We ran DFT-PBEsol on LaAu4In in F-43m (on the lattice of LaCu4In) and found that its calculated band gap is 0.00 eV.
When orthorhombic Ba5Sb3P in Cmc2_1, orthorhombic is calculated with DFT (r2SCAN), the density is 5.031 g/cm³, the mean distance to the nearest neighbour is 3.286 Å, the lattice constant a is 17.72 Å, the lattice constant b is 8.960 Å, the lattice constant c is 9.005 Å and the mean distance from P to its nearest neighbour is 2.638 Å.
We ran DFT-PBEsol on tetragonal ordered Sr0.5Ca0.5O in I4_1/amd, tetragonal (under uniaxial strain of +3% in the [110] direction) and found that its lowest optical phonon at the zone centre (negative if imaginary) is 123.8 cm⁻¹, its mean electronic relative permittivity is 3.865 and its long-wavelength refractive index (mean over directions) is 1.966.
We ran hybrid DFT (HSE06) on Zr2WV3 in R-3m and found that its calculated band gap is 0.00 eV.
We ran hybrid DFT (HSE06) on MgGeZn2O4 in Pmm2 and found that its calculated band gap is 2.50 eV.
We ran DFT-PBEsol on orthorhombic Ga3GeSe2 in Immm, orthorhombic and found that its density of states within about 0.2 eV of the Fermi level is 0.228 states/eV per atom, its shear modulus (Hill average) is 39.04 GPa, its Young's modulus (Hill average) is 98.16 GPa, its Poisson's ratio (Hill average) is 0.257, its longitudinal speed of sound in a polycrystal is 4.377 km/s and its transverse speed of sound in a polycrystal is 2.503 km/s.
We ran DFT-PBEsol on rhombohedral LuCoH6 in R-3m, rhombohedral and found that its formation energy is -0.39 eV/atom.
We ran r²SCAN+rVV10 on hexagonal ReB2 in P6_3/mmc, hexagonal and found that its volume is 8.8 Å³/atom.